First-principles data

Ti2WB6 (titanium tungsten boride) in R-3m by r²SCAN -> calculated band gap 0.00 eV
CaIn intermetallic in Pm-3m by r²SCAN -> net spin moment 0.00 μ_B/atom
RbKSr2F6 (rubidium potassium strontium fluoride) in Pmc21 by r²SCAN -> calculated density 3.52 g/cm³, energy relative to competing phases 54 meV/atom, cohesive energy 4.70 eV atom⁻¹
Ac2Pt intermetallic in Pnma by r²SCAN -> V/N 35.6 Å³/atom
Pt2IrGa intermetallic in P4/nmm by r²SCAN -> formation enthalpy -0.30 eV atom⁻¹
Zr2Be2I (zirconium beryllium iodide) in P-6m2, face: (0 0 1) by PBE, with faces that PET-OMat relaxed and DFT didn't -> formation energy of a 5 nm nanoparticle (slabs relaxed with an MLIP only) -0.216 eV atom⁻¹
BaAcTe2 (barium actinium telluride) in R-3m by r²SCAN -> formation enthalpy -1.94 eV atom⁻¹
Ni6Si2B in P-62m, interstitial H by r²SCAN -> binding energy (BE) of one additional H atom -0.53 eV, excess volume of the cell with one added H atom over the pristine cell 3.2 Å^3, change in total magnetic moment of the cell on adding one H atom 0.00 μ_B
Rh5AuGa4 intermetallic in P4/mmm by GGA-PBEsol -> net spin moment 0.00 μ_B/atom
Ag3 Br3 Cs2 Te1 in P21 by r²SCAN -> calculated density 5.33 g/cm³, energy relative to competing phases 26 meV/atom, cohesive energy 2.83 eV atom⁻¹
MgSnCl6 (magnesium tin chloride) in R-3, (01-12) face by r2SCAN+rVV10 -> surface energy 0.26 J/m²
Si: silicon with 3 O and 1 Si added, structure 7e62c0 by r²SCAN -> energy difference ΔE with respect to the starting configuration -1.02 eV
Ge1 I4 Mg1(100) in C2/m by DD-RSH-CAM, with the vacuum from r2SCAN+rVV10 -> ionisation potential of the most stable crystal face calculated with DD-RSH-CAM 6.17 eV, electron affinity χ calculated with DD-RSH-CAM 2.90 eV
PbBiF5 (lead bismuth fluoride) in Pm by r²SCAN -> net spin moment 0.00 μ_B/atom
NaCl-type ScO by GGA-PBE -> calculated density 4.53 g/cm³, energy relative to competing phases 73 meV/atom, cohesive energy 6.50 eV atom⁻¹, density of states at the Fermi level 0.47 per eV per atom
cation-first junction between InAs and underlying Al3InSb4 held at −1% strain by VASP (PBE) (remark: positive if it keeps its carrier in the second material) -> VB offset 0.200 eV, ΔE_CB -1.41 eV
Cd2ZnS3 (cadmium zinc sulfide) in Cmc21 by r2SCAN+rVV10 -> formation enthalpy -0.84 eV atom⁻¹
Mg-doped Cu2O (10^17.5 cm⁻³) grown at 890 °C with an anion share of 1 by VASP (PBEsol with hybrid band edges) -> log10 of the compensating charge concentration in cm⁻³ 19.3
WO3 (tungsten oxide) in P21/c, (102) face by band alignment in G0W0 (on r2SCAN's bands) -> G₀W₀ ionisation potential (IP) 9.97 eV, EA (G0W0, most stable surface) 6.57 eV
H3C–Si–Si–H dimer under +2% strain by VASP (PBE, initial state) -> right-atom Si 2p core level shift -0.05 eV
Al1 Ba2 O7 Sc1 Si1 in P21/m by r²SCAN -> calculated density 4.63 g/cm³, cohesive energy 6.38 eV atom⁻¹
three-coordinate oxygen vacancy neighboring scandium in HfO2 at a relative chemical potential Δμ(O) of −2.6 eV by HSE06 (remark: Fermi level 2 eV below the conduction edge) -> defect formation energy 2.55 eV
BiCl3 (bismuth chloride) in P-3, (0001) face by HSE06, with the vacuum from r2SCAN+rVV10 -> ionization energy I from DFT-HSE06 7.97 eV, hybrid-functional (HSE06) electron affinity at the most stable facet 3.30 eV
LaSI in P4/nmm by DD-r2SCANH with spin-orbit coupling -> DD-r²SCANH direct–fundamental gap difference E_g,dir − E_g 0.00 eV